At the PBE+D3 level, SnSiO4 in Pnc2 (remark: doubtful: it includes the strain energy of another functional's geometry) shows an alloy formation enthalpy from the Pbcn parent compounds SnO2 and SiO2 of 105.7 meV/atom.